DFT results

Compound, Case, Method, Result
fourth transition state in the aqueous oxidation of the In-P bond of In(OH)2(H2O)-PH2 (a cluster model of InP) by H2O2 with H3O⁺, "3 further explicit waters, etchant at 1 mol/L, its parts already together, multistep oxidation; at this point: In-P breaks", B3LYP-D4/C-PCM, In-P distance (bond to the leaving group) 3.274 Å; magnitude of the imaginary frequency 81 cm-1
gaseous In(PH3)⁻, "triplet, anion of: (phosphine)indium", ωB97X-D3(BJ), In-P distance 2.803 Å
intermediate in the aqueous cleavage of the In-P bond of In(OH)2(H2O)-PH2 (a cluster model of InP) by water, "4 further explicit waters, in pure water, hydrolysis; at this point: with the bond whole and no new group other than water on the metal", B3LYP-D4/C-PCM, In-P distance (bond to the leaving group) 2.789 Å
the third transition state in the aqueous cleavage of the In-P bond of InCl2(H2O)-PH2 (a cluster model of InP) by HBr, "3 further explicit waters, etchant at 1 mol/L, its parts already together, a path on which the metal first binds the new group; at this point: In-P breaks", B3LYP-D4/C-PCM, In-P distance (bond to the leaving group) 3.847 Å; magnitude of the imaginary frequency 68 cm-1
first transition state in the aqueous cleavage of the In-P bond of InCl2(H2O)-PH2 (a cluster model of InP) by acid hydrolysis with H3O⁺, "3 further explicit waters, etchant at 1 mol/L, hydrolysis; at this point: H transfer", B3LYP-D4/C-PCM, In-P distance (bond to the leaving group) 2.523 Å; magnitude of the imaginary frequency 1056 cm-1
first intermediate in the aqueous oxidation of the In-P bond of In(OH)2(H2O)-PH2 (a cluster model of InP) by H2O2, "3 further explicit waters, etchant at 1 mol/L, multistep oxidation; at this point: with the bond whole and no new group other than water on the metal after the oxidant has split", B3LYP-D4/C-PCM, In-P distance (bond to the leaving group) 2.582 Å